{"compound": "amorphous InGaZnO4 (cooled at 270 K/ps)", "system": "Ga atom (neighbours O at 1.83, 1.88 and 1.96 Å; H at 1.52 Å; nearest metal In at 3.08 Å; 1.52 Å from the defect) at an O vacancy holding two H (charge 0; as two H on metals; the missing O was bonded to 2 In and 1 Ga; nearest metals Ga at 1.8 Å, In at 2.3 Å, Zn at 2.8 Å, In at 2.9 Å and Zn at 3.5 Å)", "method": "r2SCAN meta-GGA", "remark": "such values missed their lab check; a learned potential made the glass; includes a lasting rearrangement of the glass", "gallium-71 quadrupolar coupling C_Q [MHz]": -40.6, "asymmetry ηQ of the quadrupole coupling tensor": 0.66}
{"compound": "a-SiO2 with 4.1 surface OH sites per nm²", "system": "band of the bend of CH bonded to two C and Hf (mixed with the C-C stretch of CH bonded to two C and Hf; the 4th highest in wavenumber of 6 such; 2 modes per cell) at the reacting site after the step O-H* + O-Hf(C5H5)(NMe2)2* → (O)2Hf(C5H5)(NMe2)* + HNMe2 (earlier: HfCp(NMe2)3 binds at O-H and loses NMe2 as HNMe2), cell area 1.5 nm²", "method": "r2SCAN+rVV10", "remark": "one small patch, and a learned potential made the glass; the product may have lower forms", "relative contribution of the named vibration to the band [%]": 54}
{"compound": "the reaction CH3C(C)CCH2* → CH3CC* + CH2C* on Ru(0001)", "method": "rev-vdW-DF2", "remark": "this method missed its lab check", "activation energy from the adsorbed reactant [eV]": 0.90}
{"compound": "H-terminated Si(100)-(2×1), one H per dimer atom", "system": "etch step (*Ge)(*Si)(*SiH)SiF + HF(g) + H2O(g) → (*Ge)(*SiH)SiF2 + *SiH + H2O(g) (HF breaking the Si-Si back bond, with H2O as the proton's relay; Ge in place of one of the site's Si neighbours), 1.18 nm² surface cell", "method": "RPBE//r2SCAN+rVV10", "remark": "r2SCAN+rVV10 missed its lab check on barriers; a higher saddle may lie on the way; the saddle covers only a later part of the step; the saddle covers only part of the step", "reverse activation barrier relative to the adsorbed products [eV]": 1.53}
{"compound": "polar orthorhombic HfO2", "space_group": "Pca21, No. 29", "system": "oxygen–hafnium divacancy (V_O–V_Hf), q = -1, S = 1/2, 3-fold coordinated O site with a mean Hf–O distance of 2.10 Å, approximate C1 symmetry", "method": "HSE06 hybrid DFT", "remark": "this charge is never the stable one; the electron may be partly the host's own", "summed spin population Σρ(Hf) [electrons]": -0.03, "summed spin population Σρ(O) [electrons]": 1.03}